Computed values

hybrid DFT (HSE06) gives V_O defect in the interface region of HfSiO4 on Si(001) (in amorphous HfSiO4, 4.0 Å from interface 1 (HfSiO4 on the top Si(001) surface), site bonded to 2 Hf and 1 Si) (remark: one site in one model) a net spin moment of the cell at charge +1 of 1 μB, a shortest Hf-Hf distance across the vacancy in charge state +1 of 3.03 Å and a highest Hirshfeld atomic spin density, on Hf, q = +1 of 0.47 μB.

HSE06+D3(BJ) predicts that V_O + F near the interface of amorphous Al2O3 on single-layer WSe2 (distance from interface 1 into the amorphous Al2O3: 1.7 Å) (remark: one site in one model) has a net spin moment of the cell at charge -1 of 0.00 μB, a shortest bond distance from the F atom, to a neighbouring Al, charge state -1 of 1.740 Å and an IAO atomic charge of F for the defect in charge state -1 of -0.49 e.

hybrid DFT (HSE06) gives O_i near the HfO2/SiO2/Si0.75Ge0.25(001) interface (Si0.75Ge0.25 strained to Si) (6.6 Å into the Si0.75Ge0.25 from interface 4, the lower (001) face of Si0.75Ge0.25 against SiO2, bonded to 2 Si at charge 0) (remark: one site in one model) a net spin moment of the cell at charge 0 of 0.00 μB, a shortest bond distance from the O atom, to a neighbouring Si, charge state 0 of 1.615 Å and an IAO atomic charge of O for the defect in charge state 0 of -0.92 e.

hybrid DFT (HSE06) predicts that an O vacancy near the interface of SiO2 on 4H-SiC(1-100) (4.4 Å into the amorphous SiO2 from interface 1, at a site bonded to 2 Si) (remark: one site in one model) has a net spin moment of the cell at charge +2 of 0.00 μB and a shortest Si-Si distance across the vacancy in charge state +2 of 4.60 Å.

hybrid DFT (HSE06) predicts that the arsenic-vacancy–hydrogen complex near the interface of Al2O3-capped cation-terminated In0.5Ga0.5As(001) (4.9 Å below interface 1 on the In0.5Ga0.5As side, top Al2O3/cation-terminated In0.5Ga0.5As(001) interface) (remark: one site in one model) has a net spin moment of the cell at charge +2 of 0.00 μB, a shortest bond distance from the H atom, to a neighbouring Ga, charge state +2 of 1.599 Å and an IAO atomic charge of H for the defect in charge state +2 of -0.14 e.

hybrid DFT (HSE06) predicts that Zn substituting for Si near the a-SiO2/a-InGaZnO4 interface (site in the amorphous SiO2 film, 1.1 Å off interface 1, CN = 4 (O)) (remark: one site in one model) has a net spin moment of the cell at charge -1 of 1 μB, a shortest bond distance from the Zn atom, to a neighbouring O, charge state -1 of 1.973 Å, an IAO atomic charge of Zn for the defect in charge state -1 of 1.54 e and a highest Hirshfeld atomic spin density, on O, q = -1 of 0.88 μB.

HSE06+D3(BJ) predicts that a W vacancy near the amorphous HfO2/monolayer WSe2 interface (3.2 Å into the 2D WSe2 monolayer from interface 2, 6 Se nearest neighbours) (remark: one site in one model; a broken-symmetry spin state) has a net spin moment of the cell at charge -2 of 0.00 μB, a shortest Se-Se distance across the vacancy in charge state -2 of 3.16 Å and a highest Hirshfeld atomic spin density, on W, q = -2 of -0.34 μB.

hybrid DFT (HSE06) gives oxygen-vacancy–hydrogen complex near the interface of an amorphous Al2O3 film on amorphous SiO2 (distance from interface 1 into the amorphous Al2O3: 5.2 Å) (remark: one site in one model) a net spin moment of the cell at charge -1 of 0.00 μB, a shortest bond distance from the H atom, to a neighbouring Al, charge state -1 of 1.773 Å and an IAO atomic charge of H for the defect in charge state -1 of -0.27 e.

hybrid DFT (HSE06) predicts that near-interface Ga dangling bond (N3 backbonds) + NH2, Si3N4 on polar GaN (at a depth of 0.6 Å in GaN, measured from interface 1 between its Ga face (0001) and Si3N4) (remark: one site in one model; its depth differs with its charge) has a net spin moment of the cell at charge 0 of 0.00 μB.

hybrid DFT (HSE06) predicts that the Si dangling bond backed by Si_2O, with added NH2, in the interface region of Al2O3 on a Si(001) substrate (0.6 Å deep in Si, interface 2, bottom Si(001)/Al2O3 interface) (remark: one site in one model; the passivant also bonds to other atoms) has a net spin moment of the cell at charge 0 of 0.00 μB.

hybrid DFT (HSE06) gives an O vacancy with added 2 H near the interface of monoclinic HfO2(001) on amorphous SiO2 (5.9 Å into the monoclinic HfO2 from interface 1) (remark: one site in one model; the passivant doesn't stay bonded at the defect) a net spin moment of the cell at charge +3 of 1 μB and a highest Hirshfeld atomic spin density, on Hf, q = +3 of 0.31 μB.

hybrid DFT (HSE06) predicts that P_In near the Al2O3/In-terminated InP(001) interface (depth 0.9 Å into InP from interface 1 (top cation-terminated InP(001)/Al2O3 interface), bonded to 2 O and 2 P) (remark: one site in one model) has a net spin moment of the cell at charge +2 of 0.00 μB, a shortest bond distance from the P atom, to a neighbouring O, charge state +2 of 1.515 Å and an IAO atomic charge of P for the defect in charge state +2 of 1.48 e.